Simulation summary

With r2SCAN meta-GGA, we obtain for L10 CoNi an rms atomic displacement of cobalt per Cartesian direction at 0 K of 0.039 Å and an rms atomic displacement of nickel per Cartesian direction at 0 K of 0.039 Å.

Calculations on MnSb2F12 (P-1, triclinic) with r²SCAN+U+rVV10 yield an rms atomic displacement of manganese per Cartesian direction at 0 K of 0.048 Å, an rms atomic displacement of antimony per Cartesian direction at 0 K of 0.038 Å and an rms atomic displacement of fluorine per Cartesian direction at 0 K of 0.068 Å.

Calculations on ZnBeS2 (R3m, rhombohedral) with r2SCAN meta-GGA yield an rms atomic displacement of zinc per Cartesian direction at 0 K of 0.045 Å, an rms atomic displacement of beryllium per Cartesian direction at 0 K of 0.070 Å and an rms atomic displacement of sulfur per Cartesian direction at 0 K of 0.048 Å.

With r²SCAN+U, we obtain for AlVSbO6 (P4_2nm, tetragonal) an rms atomic displacement of aluminum per Cartesian direction at 0 K of 0.043 Å, an rms atomic displacement of vanadium per Cartesian direction at 0 K of 0.035 Å, an rms atomic displacement of antimony per Cartesian direction at 0 K of 0.028 Å and an rms atomic displacement of oxygen per Cartesian direction at 0 K of 0.050 Å.

Calculations on Zr2CuGe4 (Cmcm) with r2SCAN meta-GGA yield an rms atomic displacement of zirconium per Cartesian direction at 0 K of 0.034 Å, an rms atomic displacement of copper per Cartesian direction at 0 K of 0.043 Å and an rms atomic displacement of germanium per Cartesian direction at 0 K of 0.039 Å.

Calculations on antiperovskite Ce3AlC with r2SCAN meta-GGA yield an rms atomic displacement of cerium per Cartesian direction at 0 K of 0.040 Å, an rms atomic displacement of aluminum per Cartesian direction at 0 K of 0.062 Å and an rms atomic displacement of carbon per Cartesian direction at 0 K of 0.070 Å.

With r²SCAN+U+rVV10, we obtain for CdI2-type TiCl2 an rms atomic displacement of titanium per Cartesian direction at 0 K of 0.051 Å and an rms atomic displacement of chlorine per Cartesian direction at 0 K of 0.056 Å.

With r2SCAN meta-GGA, we obtain for tetragonal spinel CuRh2O4 an rms atomic displacement of copper per Cartesian direction at 0 K of 0.047 Å, an rms atomic displacement of rhodium per Cartesian direction at 0 K of 0.030 Å and an rms atomic displacement of oxygen per Cartesian direction at 0 K of 0.051 Å.

Calculations on Sr3Au2 (R-3, rhombohedral) with r2SCAN meta-GGA yield an rms atomic displacement of strontium per Cartesian direction at 0 K of 0.049 Å and an rms atomic displacement of gold per Cartesian direction at 0 K of 0.044 Å.

With r2SCAN meta-GGA, we obtain for Tm(SO4)(OH) (P2_1/c, monoclinic) an rms atomic displacement of thulium per Cartesian direction at 0 K of 0.031 Å, an rms atomic displacement of hydrogen per Cartesian direction at 0 K of 0.136 Å, an rms atomic displacement of sulfur per Cartesian direction at 0 K of 0.039 Å and an rms atomic displacement of oxygen per Cartesian direction at 0 K of 0.059 Å.

Calculations on cubic perovskite RbCaH3 with r2SCAN meta-GGA yield an rms atomic displacement of rubidium per Cartesian direction at 0 K of 0.056 Å, an rms atomic displacement of calcium per Cartesian direction at 0 K of 0.054 Å and an rms atomic displacement of hydrogen per Cartesian direction at 0 K of 0.175 Å.

Calculations on MgIn2HfO6 (R3, rhombohedral) with r2SCAN meta-GGA yield an rms atomic displacement of magnesium per Cartesian direction at 0 K of 0.050 Å, an rms atomic displacement of indium per Cartesian direction at 0 K of 0.033 Å, an rms atomic displacement of hafnium per Cartesian direction at 0 K of 0.028 Å and an rms atomic displacement of oxygen per Cartesian direction at 0 K of 0.053 Å.

With r2SCAN meta-GGA, we obtain for Ag2CrO4 (Fd-3m) an rms atomic displacement of silver per Cartesian direction at 0 K of 0.049 Å, an rms atomic displacement of chromium per Cartesian direction at 0 K of 0.044 Å and an rms atomic displacement of oxygen per Cartesian direction at 0 K of 0.069 Å.

Calculations on Sc3ZrO6 (P2_1/m, monoclinic) with r2SCAN meta-GGA yield an rms atomic displacement of scandium per Cartesian direction at 0 K of 0.040 Å, an rms atomic displacement of zirconium per Cartesian direction at 0 K of 0.033 Å and an rms atomic displacement of oxygen per Cartesian direction at 0 K of 0.052 Å.

With r²SCAN+rVV10, we obtain for CsRb2Au3Sb2 (R-3m, rhombohedral) an rms atomic displacement of cesium per Cartesian direction at 0 K of 0.054 Å, an rms atomic displacement of rubidium per Cartesian direction at 0 K of 0.054 Å, an rms atomic displacement of gold per Cartesian direction at 0 K of 0.048 Å and an rms atomic displacement of antimony per Cartesian direction at 0 K of 0.043 Å.

Calculations on Na4HgP2 (R-3m) with r²SCAN+rVV10 yield an rms atomic displacement of sodium per Cartesian direction at 0 K of 0.075 Å, an rms atomic displacement of mercury per Cartesian direction at 0 K of 0.042 Å and an rms atomic displacement of phosphorus per Cartesian direction at 0 K of 0.058 Å.